Calculated properties

At the r2SCAN level, trigonal Ga3Pt2 (P-3m1) (-0.75% isotropic strain within the (0001) plane) shows a D(E) averaged from about 0.2 eV below to about 0.2 eV above E_F of 0.221 states/eV per atom, a Drude ħω_p (rms average over x, y and z) of 5.523 eV, an unscreened plasma energy in the basal plane of 6.168 eV, a c-axis Drude plasma frequency of 3.927 eV, a mean ρ_0 × λ over crystal directions of 15.53 10⁻¹⁶ Ω m² and a resistivity–mean free path product in the basal plane of 12.65 10⁻¹⁶ Ω m².
At the PBEsol level, tetragonal AlInP2 (P-4m2) shows a V/N of 22.7 Å³ per atom.
At the PBEsol level, Li6BiSb (Pmmn) (2 + 2 superlattice) shows a heat of formation of -0.61 eV per atom.
According to PET-MAD-S 1.6 (machine-learned potential), tetragonal Pt2Si (I4/mmm) (remark: doubtful) has a frequency of the lowest Γ-point optical mode (negative values denote imaginary frequencies) of 154.3 cm⁻¹.
At the PBE+D2 level, alpha-Mg3Sb2 (at p = 2 GPa) shows a calculated min. direct gap of 1.247 eV.
According to r2SCAN, cubic ZnMg2 (Fm-3m) has a heat of formation of 0.06 eV per atom.
According to LDA, epsilon-HfH2 (I4/mmm) has a D(E) averaged from about 0.2 eV below to about 0.2 eV above E_F of 0.165 states/eV per atom.
According to PET-OMAD-S (machine-learned potential), cubic Ba4Te3S (Pm-3m) has an alloy formation enthalpy from the Fm-3m parent compounds BaS and BaTe of 58.27 meV per atom.
At the PBEsol level, AlBNAs (R3m) (-1% biaxial strain in the (0001) plane) shows a lattice parameter a of 3.218 Å, a unit-cell parameter c of 16.30 Å, a mass density of 4.316 g/cm3, an average distance from each atom to its closest neighbor of 1.784 Å, a shortest N–neighbor distance in the first coordination shell of 1.580 Å and a longest N bond length in the first coordination shell of 1.580 Å.
At the PBEsol level, rhombohedral TlNaO2 (R-3m) (-3% biaxial strain in (0001), no Poisson relaxation) shows an energy relative to the unstrained structure of 20.63 meV per atom and a mean in-plane stress (negative in compression) of -8.368 GPa.
At the PBEsol level, epsilon-ZrH2 (-3.6% axial strain along [100] at fixed cross-section) shows an electrical resistivity at 300 K of 14.3 μΩ-cm.
According to r²SCAN+rVV10, cubic HgLiAs (F-43m) has a V/N of 20.7 Å³ per atom.
According to PBEsol, PtSnO2 (R-3m) has a heat of formation of -0.67 eV per atom.
According to PET-OMAD-S (machine-learned potential), rhombohedral YLiS2 (R-3m) has a Debye characteristic temperature from elastic data of 370.9 K.
According to PBEsol, α-Ta2C (P-3m1) (-3.6% biaxial strain in the (0001) plane, other dimensions held) has a frequency of the lowest Γ-point optical mode (negative values denote imaginary frequencies) of 139.4 cm⁻¹, a 300 K lattice-scattering resistivity in the basal plane of 12.55 μΩ-cm, a ρ_ph(300 K) along c of 12.00 μΩ-cm, an electron-phonon coupling strength λ of 0.169 and an electronic mean free path ℓ at 300 K of 20.52 nm. In the lab, unstrained Ta2C (P-3m1) shows a resistivity of 49 μΩ cm (293 K).
At the PET-OMAD-S (machine-learned potential) level, wolframite-type TaScO4 (remark: without LO-TO splitting) shows a highest optical phonon frequency at Γ of 808 cm⁻¹.